Calculated properties

Formula; Space group; Case; Theory; Remark; Result
HfNb4MoN6; R3; bismuth on the hafnium site, 1 out of 4; DFT (r2SCAN); -; "lattice constant a 5.174 Å; lattice constant c 16.85 Å; mean distance from the doped site to its 6 nearest neighbours 2.386 Å; change in volume per atom 1.624 %"
FeCo5Ni12; Cmmm; -; DFT-PBEsol; -; "lattice constant a 10.40 Å; lattice constant b 10.48 Å; lattice constant c 3.450 Å"
zero-dimensional perovskite Cs4PbBr6; R-3c; indium on the lead site, 1 out of 4; hybrid DFT (HSE06); -; "lattice constant a 13.95 Å; lattice constant c 17.45 Å; mean distance from the doped site to its 6 nearest neighbours 2.952 Å; change in volume per atom -0.554 %"
Sc2TiSnN; P4/mmm; iron on the tin site, 25% Fe substitution; DFT (r2SCAN); doubtful: the cells may differ in a second way, such as a distortion that only some of them made, so their differences needn't come from the stated change; "lattice constant a 4.436 Å; lattice constant c 4.107 Å; mean distance from the doped site to its 12 nearest neighbours 2.972 Å; change in volume per atom -2.884 %"
BaPd2Ag4; I4/mmm; -; DFT (r2SCAN); -; "lattice constant a 7.104 Å; lattice constant c 5.552 Å; density 9.264 g/cm³; mean distance to the nearest neighbour 2.816 Å; shortest distance between two atoms 2.775 Å"
ilmenite-type ZnTiO3; R-3; Cd substituting for Zn, 12.5% Cd; hybrid DFT (HSE06); -; "lattice constant a 5.092 Å; lattice constant c 14.03 Å; mean distance from the doped site to its 6 nearest neighbours 2.258 Å; change in volume per atom 1.818 %"
SbAsS3; Pnma; bismuth on the antimony site, 1 out of 8; r2SCAN+D3(BJ); doubtful: the cells may differ in a second way, such as a distortion that only some of them made, so their differences needn't come from the stated change; "lattice constant a 11.31 Å; lattice constant b 3.739 Å; lattice constant c 11.23 Å; change in volume per atom 0.850 %"
NaNbS6; Cc; -; hybrid DFT (HSE06); -; "lattice constant a 7.632 Å; lattice constant b 12.99 Å; lattice constant c 7.174 Å"
Ir2CoNiAl4; P4/mmm; iron on the nickel site, 1 out of 4; DFT (r2SCAN); -; "lattice constant a 4.169 Å; lattice constant c 5.837 Å; mean distance from the doped site to its 8 nearest neighbours 2.517 Å; change in volume per atom -0.287 %"
Fe2Co; I4/mmm; -; DFT (r2SCAN); -; "lattice constant a 2.830 Å; lattice constant c 8.626 Å"
TiNbPt6; P4/mmm; -; DFT (r2SCAN); -; "lattice constant a 3.948 Å; lattice constant c 7.912 Å; density 17.65 g/cm³; mean distance to the nearest neighbour 2.787 Å; mean distance from Nb to its 12 nearest neighbours 2.800 Å"
Ca2Ir4ZnGe3; C222; silicon on the germanium site (5-fold site), 1 out of 9; DFT (r2SCAN); -; "lattice constant a 5.895 Å; lattice constant b 5.897 Å; lattice constant c 10.19 Å; mean distance from the doped site to its 5 nearest neighbours 2.387 Å; change in volume per atom -0.631 %"
tetradymite-type Sb2SeTe2; -; lutetium on the antimony site, 1 out of 14; HSE06+D3; -; "lattice constant a 4.178 Å; lattice constant c 30.42 Å; mean distance from the doped site to its 6 nearest neighbours 2.927 Å; change in volume per atom 0.582 %"
PdGeS2Se; C2/m; tellurium on the sulfur site (2-fold site), 1 out of 12; r2SCAN+rVV10; -; "lattice constant a 14.35 Å; lattice constant b 3.540 Å; lattice constant c 9.479 Å; mean distance from the doped site to its 2 nearest neighbours 2.551 Å; change in volume per atom 3.075 %"
MgCd3Hg2Te6; P1; phosphorus on the tellurium site (site 1 of 6), 1 out of 12; DFT (r2SCAN); -; "lattice constant a 4.588 Å; lattice constant b 7.924 Å; lattice constant c 12.11 Å; mean distance from the doped site to its 4 nearest neighbours 2.507 Å; change in volume per atom -2.997 %"
MgLu2TiO6; P21/c; iron on the titanium site, 1 out of 4; DFT (r2SCAN); -; "lattice constant a 5.192 Å; lattice constant b 5.557 Å; lattice constant c 9.128 Å; mean distance from the doped site to its 6 nearest neighbours 1.938 Å; change in volume per atom -0.483 %"